Simulation summary

Q: What does DFT-r2SCAN give for ZrPd4Pt3 (Immm, #71)?
A: The L* is 85, the redness (a*) is -1, the color parameter b* is 8 and the C*ab is 8.

Q: What does DFT-r2SCAN give for PdAu2Zn6 (Immm)?
A: The L* is 91, the redness (a*) is -1, the color parameter b* is 10 and the C*ab is 10.

Q: What does DFT-r2SCAN give for Ca2IrPdSn4 (Amm2)?
A: The L* is 75, the redness (a*) is 2, the color parameter b* is 0.00 and the C*ab is 2.

Task: estimate the DFT-r2SCAN result for CaPd5P (P4/mmm, #123).
Answer: L* 80, redness (a*) -2, color parameter b* 6 and C*ab 7

Task: estimate the DFT-r2SCAN result for LiPdGa (P-3m1, #164).
Answer: L* 83, redness (a*) 6, color parameter b* 12 and C*ab 14

Q: What does DFT-r2SCAN give for Sr2CaSn5 (Cmcm)?
A: The L* is 81, the redness (a*) is -3, the color parameter b* is 2 and the C*ab is 4.

Task: estimate the DFT-r2SCAN result for YAu2Zn3 (C2/m, #12).
Answer: L* 83, redness (a*) 5, color parameter b* 4 and C*ab 7

Q: What does DFT-r2SCAN give for HfPtGa (P-62m)?
A: The L* is 77, the redness (a*) is -4, the color parameter b* is 0.00 and the C*ab is 4.

Q: What does DFT-r2SCAN give for VNi2Pt2 (C2/m, #12)?
A: The L* is 86, the redness (a*) is 1, the color parameter b* is -2 and the C*ab is 2.

Task: estimate the DFT-r2SCAN result for CaNi4Si2 (I4/mcm, #140).
Answer: L* 72, redness (a*) 10, color parameter b* 8 and C*ab 13

Task: estimate the DFT-r2SCAN result for Mg8NiIr2 (C2/m, #12).
Answer: L* 82, redness (a*) 2, color parameter b* 4 and C*ab 5

Task: estimate the DFT-r2SCAN result for YZnSn2 (P4/mmm).
Answer: L* 85, redness (a*) 2, color parameter b* 1 and C*ab 2

Q: What does r²SCAN+rVV10 give for BaCuAs (P63/mmc, #194)?
A: The L* is 72, the redness (a*) is -1, the color parameter b* is 7 and the C*ab is 7.

Task: estimate the DFT-r2SCAN result for AgIn5O8 (F-43m, #216).
Answer: L* 42, redness (a*) 0.00, color parameter b* -6 and C*ab 6

Task: estimate the DFT-r2SCAN result for Cu2HfGa (P63/mmc, #194).
Answer: L* 77, redness (a*) 0.00, color parameter b* 0.00 and C*ab 1

Task: estimate the DFT-r2SCAN result for Mg2In2Sn3 (Cmmm).
Answer: L* 94, redness (a*) 0.00, color parameter b* 0.00 and C*ab 1

Task: estimate the DFT-r2SCAN result for LaPdGaAl2 (Imm2, #44).
Answer: L* 79, redness (a*) 2, color parameter b* 5 and C*ab 5

Q: What does DFT-r2SCAN give for Ca5Pd2Ag2 (Cmce, #64)?
A: The L* is 80, the redness (a*) is 0.00, the color parameter b* is 5 and the C*ab is 5.

Task: estimate the DFT-r2SCAN result for CaPd2Zn2 (I4/mmm).
Answer: L* 85, redness (a*) -2, color parameter b* 11 and C*ab 11

Task: estimate the DFT-r2SCAN result for Pd2Zn3 (R-3m, #166).
Answer: L* 85, redness (a*) -1, color parameter b* 14 and C*ab 14

Task: estimate the DFT-r2SCAN result for TiRuGa (I4mm, #107).
Answer: L* 76, redness (a*) 0.00, color parameter b* -2 and C*ab 2

Q: What does DFT-r2SCAN give for CaMg4 (Immm, #71)?
A: The L* is 92, the redness (a*) is -1, the color parameter b* is 1 and the C*ab is 1.

Task: estimate the DFT-r2SCAN result for Y3Mg3RhPdCu (P-6, #174).
Answer: L* 81, redness (a*) 0.00, color parameter b* 4 and C*ab 4

Task: estimate the DFT-r2SCAN result for Y8As4P3S (R-3m, #166).
Answer: L* 66, redness (a*) 0.00, color parameter b* 2 and C*ab 2

Task: estimate the DFT-r2SCAN result for BaMg2IrGe (P4/mmm).
Answer: L* 71, redness (a*) -1, color parameter b* 1 and C*ab 1

Task: estimate the DFT-r2SCAN result for Y2IrPtC (P4/mmm).
Answer: L* 74, redness (a*) 0.00, color parameter b* 6 and C*ab 6

Q: What does r²SCAN+rVV10 give for In2BiSe (I41/amd, #141)?
A: The L* is 79, the redness (a*) is 1, the color parameter b* is -5 and the C*ab is 5.

Task: estimate the DFT-r2SCAN result for Sc4GaS3 (I4/mmm, #139).
Answer: L* 71, redness (a*) 1, color parameter b* 6 and C*ab 6

Q: What does DFT-r2SCAN give for Ta4Ir2N (Fd-3m, #227)?
A: The L* is 78, the redness (a*) is 2, the color parameter b* is 7 and the C*ab is 7.

Task: estimate the DFT-r2SCAN result for Ti6C3O2 (C2/m, #12).
Answer: L* 77, redness (a*) 0.00, color parameter b* 11 and C*ab 11

Task: estimate the DFT-r2SCAN result for Rh2Pd (P-3m1).
Answer: L* 92, redness (a*) 0.00, color parameter b* 4 and C*ab 4

Q: What does DFT-r2SCAN give for ThGa (Pnma, #62)?
A: The L* is 82, the redness (a*) is 1, the color parameter b* is -1 and the C*ab is 1.